DFT results

rhombohedral Ti₄C₃N (R3̄m, no. 166) was studied in GGA-PBE, where its cell parameter a equals 3.050 Å and its c equals 29.86 Å.

Within GGA-PBE, the point defect Cd_Ga in rhombohedral Fe₃GaO₆ (R3, no. 146) (1-in-4 replacement) is found to have a cell parameter a of 5.083 Å, a c of 13.86 Å, a ⟨d⟩ from the doped site to its 6 NNs of 2.274 Å and a volume change per atom of 1.690 %.

Within GGA-PBEsol, orthorhombic Ta₂NbSi₆ (C222, no. 21) is found to have a cell parameter a of 4.765 Å, a length of lattice vector b of 8.257 Å, a c of 6.559 Å, a density of 8.022 g cm⁻³, a mean nearest-neighbour distance of 2.566 Å and a shortest interatomic distance of 2.550 Å.

An atomically thin sheet of PtSSe was studied in GGA-PBEsol, where its cell parameter a equals 3.614 Å, its mean nearest-neighbour distance equals 2.426 Å, its distance between the outermost atomic planes equals 2.520 Å and its mean interatomic distance between selenium and its 3 nearest neighbouring atoms equals 2.473 Å.

Within GGA-PBE, Si substituting for Ge in Ge (Ia-3) (1 in 32) is found to have a cell parameter a of 7.049 Å, a ⟨d⟩ from the doped site to its 4 NNs of 2.462 Å and a volume change per atom of -0.572 %.

MgCdHgTe3 (P3m1) was studied in r²SCAN, where its cell parameter a equals 4.628 Å and its c equals 11.27 Å.

Li2MgAg4Cd (R-3m) was studied in GGA-PBE, where its cell parameter a equals 4.642 Å and its c equals 22.75 Å.

Within GGA-PBE, alpha-cristobalite SiO₂ is found to have a cell parameter a of 5.074 Å and a c of 7.074 Å. In the lab, it shows a = 4.97, c = 6.93 Å (α-cristobalite, 298 K).

Within GGA-PBE, Ta2O5 (Cmmm) (under +1.5% of biaxial strain in the (001) plane) is found to have a cell parameter a of 3.929 Å, a length of lattice vector b of 13.35 Å and a c of 3.879 Å.

orthorhombic Co₂PtPd (Pmmm, no. 47) was studied in GGA-PBE, where its cell parameter a equals 2.679 Å, its length of lattice vector b equals 3.732 Å, its c equals 5.362 Å, its density equals 12.99 g cm⁻³, its mean nearest-neighbour distance equals 2.651 Å and its shortest interatomic distance equals 2.642 Å.

Zintl phase NaTl was studied in GGA-PBE, where its cell parameter a equals 7.687 Å, its density equals 6.649 g cm⁻³, its mean nearest-neighbour distance equals 3.329 Å and its shortest interatomic distance equals 3.329 Å. Experiment gives it a = 7.49 Å (NaTl type).

Within PBE+D3(BJ), trigonal MoVS₃Se (P3m1, no. 156) is found to have a cell parameter a of 3.180 Å and a c of 11.92 Å.

Within GGA-PBEsol, Zn substituting for Al in GaAlB3N5 (R3m) (1 in 4) is found to have a cell parameter a of 2.782 Å, a c of 34.94 Å, a ⟨d⟩ from the doped site to its 4 NNs of 1.902 Å and a volume change per atom of -0.287 %.

The point defect Pb_Cu in cuprite (Cu₂O) (1-in-16 replacement) was studied in GGA-PBEsol, where its cell parameter a equals 4.331 Å, its ⟨d⟩ from the doped site to its 2 NNs equals 2.382 Å and its volume change per atom equals 5.051 %.

Within r²SCAN, Cd6SSe5 (Cm) is found to have a cell parameter a of 22.41 Å, a length of lattice vector b of 4.313 Å, a c of 7.032 Å and a β (conventional cell) of 90.02 deg.

Within GGA-PBE, TiO2 (Pnma) is found to have a cell parameter a of 5.979 Å, a length of lattice vector b of 3.771 Å, a c of 9.053 Å, a density of 2.599 g cm⁻³, a mean nearest-neighbour distance of 1.841 Å and a shortest interatomic distance of 1.785 Å. In experiments on TiO2 (orthorhombic), the density is 4170 kg/m³ (293 K).